First-principles data

Q: What does RPBE at r²SCAN's lattice give for a silicon–aluminum defect pair (Si_Ga–Al_Ga) in GaN (gallium nitride) (charge state +1, Cs symmetry) (remark: further local modes may be missing)?
A: The mean distance from Si to 4 N neighbours (for the defect's Si) is 1.783 Å and the mean distance from Al to 4 N neighbours (for the defect's Al) is 1.900 Å.